When an O atom (bonded to 3 In and 1 Ga; to 2 In and 1 Ga without the defect; 3.89 Å from the defect) at an O vacancy (charge +2; the missing O was bonded to 3 In and 1 Zn; nearest metals In at 2.3 Å, In at 2.3 Å, Zn at 2.5 Å, In at 2.5 Å and Ga at 3.4 Å) in amorphous 3:2:1 indium-gallium-zinc oxide is calculated with r²SCAN (remark: such values missed their lab check; a learned potential made the glass; includes a lasting rearrangement of the glass), the electric quadrupole coupling constant C_Q of the O-17 nucleus is 2.99 MHz and the EFG tensor asymmetry is 0.30.
When an O atom (neighbours Ga at 1.80 Å (which has 4 O), Ga at 1.80 Å (4 O); 2.68 Å from the defect) at an O vacancy with one H 3.2 Å away (charge -1; as H on metal; the missing O was bonded to 3 Ga; the metals nearest to the vacant site are Ga at 1.6 Å, In at 1.8 Å, Ga at 2.1 Å, Ga at 3.1 Å and Ga at 3.4 Å) in amorphous In-Ga oxide (In:Ga = 1:5) is calculated with r²SCAN (remark: such values missed their lab check; a learned potential made the glass; metals trap two of the electrons, and in HSE06 such forms are almost never as stable as charge +1), the electric quadrupole coupling constant C_Q of the O-17 nucleus is 5.31 MHz and the EFG tensor asymmetry is 0.86.
We ran HSE06 on r2SCAN geometries on an O atom (bonded to 1 In and 2 Ga; 2.87 Å from the defect) at an O vacancy holding one H (charge +1; as H on metal; the missing O was bonded to 1 In, 2 Ga and 1 Zn; nearest metals Ga at 1.8 Å, Zn at 2.1 Å, Ga at 2.3 Å, In at 2.4 Å and Ga at 3.5 Å) in amorphous In-Ga-Zn oxide (In:Ga:Zn = 1:4:1) (remark: such values missed their lab check; a learned potential made the glass) and found that its electric quadrupole coupling constant C_Q of the O-17 nucleus is 5.96 MHz.
We ran LAK on r2SCAN geometries on an O atom (bonded to 1 In and 3 Zn; 3.10 Å from the defect) at interstitial H (charge -1; as H on metal; nearest metals Zn at 1.6 Å, In at 2.0 Å, Zn at 2.4 Å, Zn at 2.6 Å and Zn at 3.2 Å) in amorphous In-Ga-Zn oxide (In:Ga:Zn = 5:1:6) (remark: such values missed their lab check; a learned potential made the glass; usually not the lowest form at this charge; includes a lasting rearrangement of the glass) and found that its electric quadrupole coupling constant C_Q of the O-17 nucleus is -4.29 MHz.
When an O atom (bonded to 3 Ga; 3.11 Å from the defect) at an O vacancy holding one H (charge +1; as H on metal; the missing O was bonded to 3 Ga; nearest metals Ga at 1.8 Å, Ga at 2.1 Å, Ga at 2.9 Å, Ga at 3.1 Å and Ga at 3.7 Å) in amorphous Ga-Zn-O with Ga:Zn = 5:1 is calculated with r²SCAN (remark: such values missed their lab check; a learned potential made the glass; includes a lasting rearrangement of the glass), the electric quadrupole coupling constant C_Q of the O-17 nucleus is 5.13 MHz and the EFG tensor asymmetry is 0.31.
When an O atom (bonded to 1 In, 1 Ga and 1 Zn; 3.73 Å from the defect) at two interstitial H from a split H2 (charge 0; as one H on metal and a hydroxyl; the metals nearest to either H are Zn at 1.9 Å, In at 1.9 Å, Ga at 2.4 Å, In at 2.5 Å and Zn at 3.2 Å) in InGaZnO4 (amorphous, low density, 4.75 g/cm³) is calculated with LAK on r2SCAN geometries (remark: such values missed their lab check; a learned potential made the glass), the electric quadrupole coupling constant C_Q of the O-17 nucleus is 4.14 MHz.
When an O atom (bonded to 1 In and 3 Zn at 1.99 to 2.27 Å) in amorphous In-Zn-O with In:Zn = 1:2 (defect-free, quenched sample 5) is calculated with r2SCAN with semicore states (remark: such values missed their lab check; a learned potential made the glass; the sign means little, as η is near 1), the electric quadrupole coupling constant C_Q of the O-17 nucleus is -3.75 MHz.
When an O atom (bonded to 2 In and 2 Zn; 3.78 Å from the defect) at two interstitial H from a split H2 (charge 0; as one H on metal and a hydroxyl; the metals nearest to either H are Zn at 1.6 Å, Zn at 2.4 Å, Zn at 2.5 Å, In at 2.6 Å and In at 2.7 Å) in amorphous In-Zn-O with In:Zn = 1:5 is calculated with r²SCAN (remark: such values missed their lab check; a learned potential made the glass; includes a lasting rearrangement of the glass), the electric quadrupole coupling constant C_Q of the O-17 nucleus is 1.74 MHz and the EFG tensor asymmetry is 0.79.
We ran r²SCAN on an O atom (bonded to 1 Ga and 3 Zn; 2.39 Å from the defect) at an O vacancy holding two H (charge 0; as two H on metals; the missing O was bonded to 2 Ga and 1 Zn; nearest metals Ga at 1.7 Å, Ga at 1.9 Å, Zn at 2.0 Å, Zn at 3.0 Å and Ga at 3.1 Å) in amorphous Ga-Zn-O with Ga:Zn = 2:1 (remark: such values missed their lab check; a learned potential made the glass) and found that its electric quadrupole coupling constant C_Q of the O-17 nucleus is 2.25 MHz and its EFG tensor asymmetry is 0.61.
When an O atom (bonded to 4 In; 2.78 Å from the defect) at an O vacancy (charge +2; the missing O was bonded to 2 In and 2 Zn; nearest metals Zn at 2.1 Å, In at 2.4 Å, Zn at 2.5 Å, In at 2.7 Å and In at 3.2 Å) in amorphous In-Zn-O with In:Zn = 2:1 is calculated with LAK on r2SCAN geometries (remark: such values missed their lab check; a learned potential made the glass; the sign means little, as η is near 1), the electric quadrupole coupling constant C_Q of the O-17 nucleus is 1.50 MHz.
We ran HSE06 on r2SCAN geometries on an O atom (bonded to 1 In and 2 Ga; 3.29 Å from the defect) at an O vacancy holding two H (charge +2; as one H on metal and a hydroxyl; the missing O was bonded to 1 In and 2 Ga; nearest metals Ga at 1.8 Å, In at 2.2 Å, Ga at 2.5 Å, Ga at 3.4 Å and Ga at 3.8 Å) in amorphous 2:3:1 indium-gallium-zinc oxide (remark: such values missed their lab check; a learned potential made the glass) and found that its electric quadrupole coupling constant C_Q of the O-17 nucleus is 5.11 MHz.
When an O atom (bonded to 4 In at 2.09 to 2.32 Å) in amorphous In-Ga-O with In:Ga = 2:1 (defect-free, quenched sample 5) is calculated with LAK on r2SCAN geometries (remark: such values missed their lab check; a learned potential made the glass; the sign means little, as η is near 1), the electric quadrupole coupling constant C_Q of the O-17 nucleus is -1.42 MHz.
When an O atom (bonded to 3 In and 1 Zn at 1.98 to 2.27 Å) in amorphous 2:1:3 indium-gallium-zinc oxide (defect-free, quenched sample 5) is calculated with r2SCAN with semicore states (remark: such values missed their lab check; a learned potential made the glass), the electric quadrupole coupling constant C_Q of the O-17 nucleus is -2.57 MHz.
When an O atom (bonded to 1 Ga and 2 Zn; 2.57 Å from the defect) at an O vacancy (charge +2; the missing O was bonded to 2 Ga and 2 Zn; nearest metals Zn at 2.1 Å, Ga at 2.5 Å, Ga at 2.6 Å, Ga at 2.6 Å and Zn at 2.7 Å) in amorphous Ga-Zn-O with Ga:Zn = 1:2 is calculated with HSE06 on r2SCAN geometries (remark: such values missed their lab check; a learned potential made the glass), the electric quadrupole coupling constant C_Q of the O-17 nucleus is 5.32 MHz.
We ran r²SCAN on an O atom (bonded to 3 Ga; 3.88 Å from the defect) at an O vacancy holding two H (charge +2; as one H on metal and a hydroxyl; the missing O was bonded to 3 Ga; nearest metals Ga at 1.7 Å, Ga at 2.1 Å, Ga at 2.9 Å, Ga at 3.3 Å and Ga at 3.4 Å) in amorphous-phase Ga2O3 (remark: such values missed their lab check; a learned potential made the glass) and found that its electric quadrupole coupling constant C_Q of the O-17 nucleus is 5.45 MHz and its EFG tensor asymmetry is 0.54.
We ran LAK on r2SCAN geometries on an O atom (bonded to 3 In and 1 Ga at 1.98 to 2.32 Å) in amorphous In-Ga-O with In:Ga = 3:1 (defect-free, quenched sample 6) (remark: such values missed their lab check; a learned potential made the glass) and found that its electric quadrupole coupling constant C_Q of the O-17 nucleus is 2.99 MHz.
We ran HSE06 on r2SCAN geometries on an O atom (bonded to 1 Ga and 3 Zn; 2.61 Å from the defect) at an O vacancy with one H 2.5 Å away (charge -1; as H on metal; the missing O was bonded to 1 Ga and 2 Zn; the metals nearest to the vacant site are Ga at 1.6 Å, Zn at 1.7 Å, Zn at 2.2 Å, Ga at 2.9 Å and Ga at 3.3 Å) in amorphous Ga-Zn-O with Ga:Zn = 1:1 (remark: such values missed their lab check; a learned potential made the glass; metals trap two of the electrons) and found that its electric quadrupole coupling constant C_Q of the O-17 nucleus is 3.34 MHz.
We ran r²SCAN on an O atom (bonded to 1 In and 2 Ga; 2.94 Å from the defect) at an O vacancy holding one H (charge -1; as H on metal; the missing O was bonded to 2 Ga and 1 Zn; nearest metals Ga at 1.4 Å, Ga at 2.1 Å, Zn at 2.6 Å, Ga at 2.9 Å and Ga at 3.1 Å) in amorphous 1:2:1 indium-gallium-zinc oxide (remark: such values missed their lab check; a learned potential made the glass; it may ionize in a larger cell; metals trap two of the electrons, and in HSE06 such forms are almost never as stable as charge +1) and found that its electric quadrupole coupling constant C_Q of the O-17 nucleus is 5.68 MHz and its EFG tensor asymmetry is 0.84.
When an O atom (bonded to 1 In, 1 Ga and 2 Zn; to 1 In and 3 Zn without the defect; 2.39 Å from the defect) at an O vacancy (charge 0; the missing O was bonded to 2 In and 1 Ga; nearest metals Ga at 1.5 Å, In at 1.7 Å, In at 2.2 Å, Ga at 3.3 Å and Ga at 3.5 Å) in amorphous 1:1:2 indium-gallium-zinc oxide is calculated with r²SCAN (remark: such values missed their lab check; a learned potential made the glass), the electric quadrupole coupling constant C_Q of the O-17 nucleus is -3.83 MHz and the EFG tensor asymmetry is 0.10.
We ran LAK on r2SCAN geometries on an O atom (bonded to 3 In and 1 Zn; 3.04 Å from the defect) at interstitial H (charge +1; as a hydroxyl; nearest metals In at 2.6 Å, In at 2.7 Å, In at 2.7 Å, In at 2.8 Å and In at 2.9 Å) in amorphous In-Zn-O with In:Zn = 1:1 (remark: such values missed their lab check; a learned potential made the glass) and found that its electric quadrupole coupling constant C_Q of the O-17 nucleus is 4.00 MHz.
When an O atom (bonded to 4 Zn at 1.93 to 2.04 Å) (the higher in coupling of 2 such) in amorphous 1:3:6 indium-gallium-zinc oxide (defect-free, quenched sample 6) is calculated with LAK on r2SCAN geometries (remark: such values missed their lab check; a learned potential made the glass), the electric quadrupole coupling constant C_Q of the O-17 nucleus is 1.90 MHz.
We ran r2SCAN with semicore states on an O atom (bonded to 4 Zn at 1.94 to 2.16 Å) in amorphous Ga-Zn oxide (Ga:Zn = 1:5) (defect-free, quenched sample 7) (remark: such values missed their lab check; a learned potential made the glass) and found that its electric quadrupole coupling constant C_Q of the O-17 nucleus is 2.53 MHz.